When TaCo2In (No. 123) is calculated with DFT (PBEsol), the cell parameter a is 3.084 Å, the unit-cell parameter c is 6.021 Å, the mass density is 12.00 g/cm3 and the mean nearest-neighbor separation is 2.606 Å.
We ran HISS on MnCoFe6Pt2Ni6 (No. 8) and found that its computed E_gap is 0.00 eV.
We ran DFT (PBEsol) on ZnCdMnNbO6 (No. 1) (AFM stacking of FM (100) layers) and found that its average volume per atom is 11.2 A^3/atom.
We ran DFT (PBEsol) on Ga4Al3P2As5 (Imm2) and found that its enthalpy of formation is -0.38 eV/atom.
We ran PBE0 on PBr2 (No. 2) and found that its computed minimum direct band gap is 3.716 eV.
We ran DFT (PBEsol) on Mg4ZrTaFe2Rh8 (No. 139) and found that its mass density is 9.274 g/cm3, its mean nearest-neighbor separation is 2.643 Å, its cell parameter a is 6.143 Å, its unit-cell parameter c is 12.38 Å and its average nearest-neighbor distance at the 8-coordinate Ta site is 2.663 Å.
When Fe2WCSn (P4/mmm) is calculated with DFT (PBEsol), the bulk modulus is 221 GPa.
When Sr6CSeCl6 (No. 123) is calculated with r2SCAN meta-GGA, the mass density is 3.278 g/cm3, the mean nearest-neighbor separation is 2.862 Å, the cell parameter a is 5.939 Å, the unit-cell parameter c is 11.91 Å and the average nearest-neighbor distance at the 6-coordinate Se site is 3.102 Å.
We ran r2SCAN0 on MgZnV2O6 (No. 38) (spin-parallel state) and found that its largest atomic spin magnetic moment is 1.043 μB.
We ran DFT (PBEsol) on Cd2SnS2Te (No. 164) (lattice parameters set to Pb2SnS2Te values) and found that its computed E_gap is 0.00 eV.
When HfTe (No. 194) is calculated with r2SCAN meta-GGA (remark: doubtful), the average electron speed at the Fermi level is 3.822 10⁵ m/s.
When a sheet of ordered GeSe0.5Te0.5 (+1.5% in-plane biaxial strain) is calculated with N12-SX (remark: doubtful: it relaxed to a cell whose proportions differ from the given one's by over 8%), the computed E_gap is 1.42 eV.
We ran r2SCAN0 on Cs2InBiBr6 (Fm-3m) and found that its computed E_gap is 2.08 eV.
We ran r2SCAN+D3(BJ) on C10H8BrAs3O2 (No. 11) and found that its electron band mass is 3.18 m_0.
We ran HSE06 hybrid DFT on PbN3I (No. 11) (remark: doubtful: this method may have relaxed the cell to another structure than the given one) and found that its computed minimum direct band gap is 3.366 eV.
When Pd2Co3In3 (P-62m) is calculated with MACE-MPA-0 (machine-learned potential), the softest optical mode frequency at q = 0 (negative if unstable) is 46.14 cm-1.
When CdSiSbAs (I212121) is calculated with GLLB-SC, the reciprocal of the direction-averaged inverse hole effective mass is 0.094 m_0.
We ran r2SCAN meta-GGA on Ba4HgPb2 (No. 166) (remark: doubtful) and found that its reciprocal of the direction-averaged inverse hole effective mass is 0.848 m_0.
We ran r2SCAN meta-GGA on VMoP2 (P-3m1) and found that its mass density is 6.255 g/cm3, its mean nearest-neighbor separation is 2.406 Å, its cell parameter a is 3.186 Å and its unit-cell parameter c is 25.23 Å.
We ran r2SCAN meta-GGA on UCo2Ge2 (No. 139) and found that its total magnetic moment per atom is 0.78 μB per atom.
We ran HSE06+D3(BJ) on TiMo2S8 (No. 164) (at p = 1 GPa) and found that its computed E_gap is 0.51 eV.
We ran MACE-MPA-0 (machine-learned potential) on YFeGe (P4/nmm) (remark: doubtful: it relaxed to a cell whose proportions differ from the given one's by over 8%) and found that its bulk modulus is 73 GPa.
We ran DFT (PBEsol) on TaPt2S4Te2 (No. 12) and found that its average volume per atom is 22.1 A^3/atom.
We ran rev-vdW-DF2 on CuSe2Br6 (No. 2) (at p = 1 GPa) and found that its average volume per atom is 27.6 A^3/atom.
In experiments on unstrained ZrMo2 (C15 Laves, Fd-3m), the shear modulus is 66.1 GPa (polycrystal, sample with 5% Mo, corrected for porosity, ultrasonic pulse-echo). We ran MACE-MPA-0 (machine-learned potential) on ZrMo2 (No. 227) (lattice parameters set to ZrCo2 values) and found that its VRH shear modulus G is 104.3 GPa, its modulus of elasticity (Hill average) is 289.4 GPa, its elastic modulus C11 is 531.3 GPa, its elastic modulus C12 is 375.0 GPa, its elastic modulus C44 is 126.6 GPa and its Poisson's ratio from the Hill-averaged bulk and shear moduli is 0.387.
When InAlPAs (No. 25) (-1.5% [001] uniaxial strain) is calculated with DFT (PBEsol), the cell parameter a is 4.089 Å, the unit-cell edge length b is 4.116 Å, the unit-cell parameter c is 5.684 Å, the mass density is 4.300 g/cm3, the mean nearest-neighbor separation is 2.448 Å and the shortest In–neighbor distance in the first coordination shell is 2.540 Å.
We ran HSE06+D3(BJ) on TiSnSSe3 (Cm) and found that its density of states N(E) averaged over approximately EF ± 0.2 eV is 0.130 states/eV per atom.
We ran PBEsol+SOC on OsO3 (P6/mmm) and found that its density of states N(E) averaged over approximately EF ± 0.2 eV is 0.483 states/eV per atom and its average electron speed at the Fermi level is 5.828 10⁵ m/s.
When orthorhombic L-cysteine (C3H7NO2S) is calculated with rVV10, the electron band mass is 2.39 m_0.
We ran DFT-LDA on C17H22B10 (No. 2) (at p = 2 GPa) and found that its computed minimum direct band gap is 1.906 eV.
When C6H10N2O4 (Ibam) (at 2 GPa) is calculated with rVV10, the reciprocal of the direction-averaged inverse hole effective mass is 4.074 m_0.
When ZnPtO3 (No. 65) is calculated with TPSS, the electron band mass is 0.61 m_0.